First-principles data

With r²SCAN, we obtain for interstitial H in a stack of amorphous HfO2 and amorphous SiO2 between TiN(001) electrodes with 1.7 more O per nm² (3.2 Å inside the electrode from interface 1 (with the amorphous HfO2), 8.6×10¹³ per cm²) (remark: one site in one model; only its sign was checked against measurements) a change in electron barrier height, ΔΦ_B,n (positive = higher EWF) of -0.02 eV. Calculations on an O vacancy in an W(110)–a-HfO₂–W(110) sandwich containing 6.2 surplus O atoms per nm² (1.4 Å from the outermost electrode layer at interface 2, site with 1 Hf + 3 W nearest neighbours, areal density 8.8×10¹³ cm⁻²) with LAK (remark: one site in one model; only its sign was checked against measurements) yield a change in electron barrier height, ΔΦ_B,n (positive = higher EWF) of 0.11 eV.